Simulation summary

Compound  Symmetry  Case  Functional  Remark  Result
H-terminated Ge(100)-(2×1) (one H per dimer atom)  -  etch step (*Ge)2(*GeH)Ge(CH3) + H2O(g) → (*Ge)2Ge(CH3)(OH) + *GeH2 (H2O breaking the Ge-Ge dimer bond), cell area 1.28 nm²  r2SCAN+rVV10  -  Ge-O distance at the transition state (a bond that the reaction forms) 2.23 Å; Ge-H distance at the transition state (a bond that the reaction forms) 2.23 Å; O-H distance at the transition state (a bond that the reaction breaks) 1.00 Å; Ge-Ge distance at the transition state (a bond that the reaction breaks) 3.40 Å
diamond cubic Si  Fd-3m  As on Si's site next to interstitial Ni, net spin 0 μB at charge +1 and 1 μB at charge 0  HISS  the pair isn't bound at some charges; depends on the cell's size; this method missed its lab check  transition level above valence band (+1/0) 1.40 eV; transition level below conduction band (+1/0) 0.02 eV
NbAl3  I4/mmm  Au on Nb's site  DFT (r2SCAN)  not checked against measurements  solution energy (against bulk Au and bulk Nb) 2.22 eV
thermally activated ALD of MoSi2 on the silicon-terminated (10-11) plane of its hexagonal form, dosing MoI4 and then SiH2I2  -  doses: 10 Pa for 2 s then 100 Pa for 10 s, with 5 s purges  a mean-field microkinetic model on optB88-vdW//rev-vdW-DF2 (worse than guessing on published processes)  this model missed its lab check; growth from the precursor alone may be false; saturation is unsure, as dense layers rebuild the surface; self-limited growth, off the film's composition, with solid MoI2 favoured  net Mo growth per cycle (100 °C) 0.55 atoms/nm²; net Si growth per cycle (100 °C) 0.21 atoms/nm²
monoclinic hafnium dioxide  -  W-on-Hf substitution adjacent to a Ba-on-Hf substitution, ground-state structure at each charge state q  hybrid DFT (HSE06)  the supercell may bias an open shell's anisotropy; its two charges lie on unlike sites or axes; not checked against measurements  transition level above the valence band top at a hydrostatic volume change of -1.5% (-1/-2) 4.027 eV; transition level above the valence band top at a hydrostatic volume change of +1.5% (-1/-2) 4.061 eV; transition level above the valence band top at +2% biaxial strain in the (001) plane (-1/-2) 3.880 eV; transition level above the valence band top at -1% strain under uniaxial stress along [100] (-1/-2) 4.077 eV; transition level above the valence band top at +1% strain under uniaxial stress along [100] (-1/-2) 3.995 eV
sinoite (disilicon dinitride oxide)  -  Sc-on-Si substitution, ground-state structure at each charge state q  hybrid DFT (HSE06)  not checked against measurements  lowest principal value of the elastic dipole (positive if it expands the crystal) (charge -1, Fermi level at the valence band top) 7.9 eV; middle principal value of the elastic dipole (positive if it expands the crystal) (charge -1, Fermi level at the valence band top) 14.6 eV; highest principal value of the elastic dipole (positive if it expands the crystal) (charge -1, Fermi level at the valence band top) 19.4 eV
zinc-blende gallium(III) antimonide  No. 216  Mn-on-Ga substitution, defect charge -1, spin moment 5 μB, concentration 1·10²⁰ cm⁻³, neglecting scattering by free electrons and holes  r2SCAN + T-matrix and Boltzmann transport  this method missed its lab check on dopants that give free carriers; the defect's scattering is probably a little low; leaves out scattering by the defect's spin or reorientation  lattice thermal conductivity at 300 K (free paths limited by boundaries to 20 nm) 3.88 W/(m K); lattice thermal conductivity at 300 K (free paths limited by boundaries to 100 nm) 7.99 W/(m K); lattice thermal conductivity at 300 K (free paths limited by boundaries to 1000 nm) 14.9 W/(m K)
cobalt disilicide (211)  No. 225  cubic fluorite, top and bottom both Co+Si terminated, layer spacing 1.08 Å at the cleavage plane, slab thickness 16.3 Å, 1×1 cell, relaxed, Co site at depth 0.09 Å relative to the top atom  DFT (r2SCAN)  -  outward displacement from the bulk site -0.30 Å; lateral displacement from the bulk site 0.59 Å; Bader charge -0.77 e; shortest Co-Si distance 2.164 Å
sphalerite (zinc(II) sulfide)  -  missing Zn atom adjacent to a Na-on-Zn substitution, defect charge of -1  DFT (r2SCAN)  such values missed their lab check, which had only other elements  initial-state S 2p binding-energy shift from the perfect crystal (one atom 2.2 Å from the defect's centre) 0.39 eV; initial-state S 2p binding-energy shift from the perfect crystal (mean over 2 atoms 2.9 Å from the defect's centre, the lower in value of 2 sorts there) -1.22 eV; initial-state S 2p binding-energy shift from the perfect crystal (mean over 2 atoms 2.9 Å from the defect's centre, the higher in value of 2 sorts there) -1.15 eV; initial-state Zn 2p binding-energy shift from the perfect crystal (mean over 2 atoms 3.3 Å from the defect's centre) -0.65 eV; initial-state S 2p binding-energy shift from the perfect crystal (one atom 3.6 Å from the defect's centre) 0.54 eV; initial-state S 2p binding-energy shift from the perfect crystal (one atom 3.8 Å from the defect's centre) -0.52 eV
Ga-Zn-O in the amorphous phase (Ga:Zn at. ratio 2:1)  -  Ga atom (with a share of the trapped electrons; neighbours O at 1.87, 1.90 and 1.93 Å; nearest metal Ga at 2.46 Å; 3.48 Å from the defect) at an O vacancy holding one H (charge -1; as H on metal; the missing O was bonded to 2 Ga and 1 Zn; nearest metals Ga at 1.6 Å, Zn at 1.8 Å, Ga at 3.1 Å, Zn at 3.4 Å and Ga at 3.5 Å)  DFT (r2SCAN)  such values missed their lab check; a learned potential made the glass; metals trap two of the electrons  quadrupole coupling C_Q of ⁷¹Ga -24.5 MHz; field-gradient asymmetry η 0.76
ruthenium monoaluminide  No. 221  Sc-on-Al substitution, chemical potentials bounded by the elemental phases or spontaneous vacancy formation, competing compounds not considered  DFT (r2SCAN)  not checked against measurements  solution energy (Ru-rich, Sc from bulk Sc) -1.07 eV; solution energy (Al-rich, Sc from bulk Sc) 0.36 eV
decomposition of surface-bound (CH3)2NNH2 to surface-bound CH3N(CH2)NH2 and H on Ir(111) with 2.9 coadsorbed PF3 per nm²  -  supercell area of 1.03 nm²  r2SCAN+rVV10//rev-vdW-DF2  the same calculation in rev-vdW-DF2 missed its lab check on clean surfaces' barriers  activation barrier from the adsorbed reactant 0.90 eV; energy of the transition state less that on the clean surface, both relative to the gas 0.06 eV
reaction of H3PO4 with Ti(OH)2F–OTi(OH)3 (model compound for TiO2) that cleaves the Ti–O linkage in aqueous solution  -  1 M etchant, 3 more waters treated explicitly, bond from the metal to the incoming group forms first  LC-ωPBE-D3(BJ)/SMD//B3LYP-D4  this method missed its lab check; the vibrations don't confirm a saddle; the metal has fewer neighbors than in many solids, so may react far more easily than its film; the metal may hold too few waters; ωB97M-V's barriers on metals are below measured ones; forms with a further bridge, which can be much lower, were left out  Gibbs energy barrier at 25 °C (largest rise from the reactants or any minimum reached first) 49.1 kJ/mol
amorphous Ga-Zn oxide (Ga:Zn = 5:1)  -  Zn atom (bonded to 4 O at 1.94 to 2.06 Å), defect-free, quenched sample 5  DFT (r2SCAN)  such values missed their lab check; a learned potential made the glass  quadrupole coupling C_Q of ⁶⁷Zn -14.4 MHz; field-gradient asymmetry η 0.67
zirconium in place of an tungsten atom in amorphous W64B20N16  -  mean of the per-site values  DFT (r2SCAN)  not checked against measurements; a learned potential made the glass; other atoms move most in some hops; some hops end in hardly any well; some hops differ from the host atom's; sites were chosen for an easy hop of the host's atom  activation energy of the vacancy hop relative to W's own (barrier difference less binding) -1.15 eV
gaseous MoBr(CO)  -  name: bromo(carbonyl)molybdenum  G0W0@ωB97X-D3(BJ)//ωB97X-D3(BJ)  not checked against measurements  binding energy of occupied level 7 (counted from the highest, with levels of like energy grouped) 11.2 eV; binding energy of occupied level 8 (counted from the highest, with levels of like energy grouped) 15.8 eV; binding energy of occupied level 9 (counted from the highest, with levels of like energy grouped) 16.4 eV; binding energy of occupied level 10 (counted from the highest, with levels of like energy grouped) 16.7 eV; binding energy of occupied level 11 (counted from the highest, with levels of like energy grouped) 17.1 eV; binding energy of occupied level 12 (counted from the highest, with levels of like energy grouped) 19.9 eV
reaction Rh(acac)(CO)2* + O* → Rh(CH3C(O)CHC(CH2)O)(CO)2* + OH* on Rh(100)  -  acac: acetylacetonate  harmonic transition-state theory on RPBE//rev-vdW-DF2  -  log10 of the forward rate constant in s⁻¹ (200 °C, per site at unit coverages) 2.6; log10 of the forward rate constant in s⁻¹ (300 °C, per site at unit coverages) 4.3; log10 of the forward rate constant in s⁻¹ (400 °C, per site at unit coverages) 5.5; log10 of the backward rate constant in s⁻¹ (300 °C, per site at unit coverages) 3.6
In-Zn-O in the amorphous phase (In:Zn at. ratio 1:5)  -  Zn atom (bonded to 4 O; 2.71 Å from the defect) at an O vacancy with one H 2.6 Å away (charge +1; as H on metal; the missing O was bonded to 1 In and 3 Zn; the metals nearest to the vacant site are Zn at 2.4 Å, Zn at 2.6 Å, Zn at 2.7 Å, In at 2.9 Å and Zn at 3.1 Å)  HSE06 on r2SCAN geometries  such values missed their lab check; a learned potential made the glass; includes a lasting rearrangement of the glass  quadrupole coupling C_Q of ⁶⁷Zn -35.6 MHz
bimolecular gas-phase exchange GeH4 + AlI3 → GeH3I + AlHI2  -  -  transition-state theory with Eckart tunneling on ωB97M-V//ωB97X-D3(BJ)  not checked against measurements  log10 of the rate constant in cm³ molecule⁻¹ s⁻¹ (100 °C, high-pressure limit) -25.6; log10 of the rate constant in cm³ molecule⁻¹ s⁻¹ (200 °C, high-pressure limit) -23.0; log10 of the rate constant in cm³ molecule⁻¹ s⁻¹ (300 °C, high-pressure limit) -21.2; log10 of the rate constant in cm³ molecule⁻¹ s⁻¹ (400 °C, high-pressure limit) -20.0
the aqueous cleavage of the Ga-N bond of Ga(NH2)2(NH3)-NHGa(NH2)2(NH3) (a cluster model of GaN) by HF with H3O⁺  -  3 further explicit waters, etchant at 1 mol/L, its parts already together, a path on which the metal first binds the new group  r2SCAN-D4/SMD//B3LYP-D4  this method missed its lab check; the metal has fewer neighbors than in many solids, so may react far more easily than its film; the metal may hold too few waters; ωB97M-V's barriers on metals are below measured ones; forms with a further bridge, which can be much lower, were left out  Gibbs energy barrier at 25 °C (largest rise from the reactants or any minimum reached first) 68.1 kJ/mol; log10 of the Eyring rate per bond in s⁻¹ (25 °C, 1 mol/L of preassociated etchant) 0.9
hydroxylated α-cristobalite SiO2(101) (single silanols, 4.9 OH/nm²)  -  C atom (in C6H18N3Zr; bonded to 2 H, N and C; one of 2 alike) of the adsorbed product of the step O-Zr(NEtMe)3* + NH3 → O-Zr(NH2)(NEtMe)2* + HNEtMe (earlier: Zr(NEtMe)4 binds at O-H and loses NEtMe as HNEtMe), at a coverage of 0.61/nm²  r2SCAN ΔSCF on r2SCAN+rVV10 geometries  its lab check passed, but had no case like this; the product may have lower forms  core-level C 1s binding energy (from the vacuum level of the adsorbate-free surface, calibrated to one measured line) 290.69 eV
SiH3Cl(ads) → SiH3(ads) + Cl(ads) on Si-terminated PtSi(011), axes b < a < c, at an Si precoverage of 15.8 nm⁻²  -  supercell area of 1.58 nm²  harmonic transition-state theory on r2SCAN+rVV10//rev-vdW-DF2  the same calculation in rev-vdW-DF2 missed its lab check on clean surfaces' barriers; the search may have missed a lower arrangement of the layer  log10 of the forward rate constant in s⁻¹ (200 °C) 6.7; log10 of the forward rate constant in s⁻¹ (300 °C) 7.5; log10 of the forward rate constant in s⁻¹ (400 °C) 8.1; log10 of the reaction probability per collision from the gas (300 °C) -4.5
interstitial O near the interface of Al2O3 on cation-terminated In0.5Ga0.5As(001)  -  0.7 Å into the In0.5Ga0.5As from interface 2, the lower cation-terminated (001) face of In0.5Ga0.5As against Al2O3, bonded to 1 As + 1 In at charge +2, bonded to 1 Al + 1 Ga + 1 In at charge -2  hybrid DFT (HSE06)  one site in one model  net spin moment (charge state 0) 0.00 μB; length of the O atom's shortest bond, to As (charge state 0) 1.757 Å; intrinsic atomic orbital (IAO) charge of the O atom (charge state 0) -0.82 e
elemental iron  No. 229  Cl–vacancy complex, ferromagnetic state, Cl–Fe coordination number 14  RPBE  -  Bader charge of Cl -0.71 e; Bader volume of Cl 14.9 Å³; magnetic moment of Cl 0.12 μB; change in total magnetic moment from the perfect crystal -0.1 μB